Simulation summary

crystal & case & functional & remark & maximum deviation of oxygen from its ideal crystallographic position [Å] \\
\hline
a (001) superlattice of perovskite BaTiO3 and BaSnO3 & 1 and 1 cation planes in turn, stress-free, space group Amm2 & r²SCAN+rVV10 & not checked against measurements & 0.07 \\
perovskite SrHfO3 with 1 W for Hf and 1 Sr vacancy in 8 formula units & lowest arrangement found, stress-free, space group P1 & r²SCAN+rVV10 & not checked against measurements & 0.46 \\
rutile TiO2 with 2 Ga for Ti and 1 W for Ti in 16 formula units & lowest arrangement found, stress-free, space group Fmm2 & r²SCAN+rVV10 & not checked against measurements & 0.07 \\
a (001) superlattice of perovskite SrTiO3 and SrZrO3 & 2 and 2 cation planes in turn, stress-free, space group Pmc21 & r²SCAN+rVV10 & not checked against measurements & 0.57 \\